Formula  System  Method  Remark  ΔEB(O 1s, initial state) with respect to the pristine-film O average [eV]  Defect-induced initial-state shift in the O 1s binding energy of the same atom [eV]
InGaZnO4 in a low-density amorphous state at 4.75 g/cm³  O atom (of a hydroxyl; neighbours Zn at 1.91 Å (which has 3 O), Ga at 1.95 Å (4 O); H at 0.972 Å; 0.97 Å from the defect) at interstitial H (charge +1; as a hydroxyl; nearest metals Zn at 2.4 Å, Ga at 2.5 Å, Zn at 2.7 Å, Zn at 3.3 Å and Zn at 3.3 Å)  r2SCAN meta-GGA  not checked against measurements; a learned potential made the glass; includes a lasting rearrangement of the glass; without the cell's charged background, about 0.2 eV higher per unit of positive charge; with the core hole its sign may differ  1.19  1.30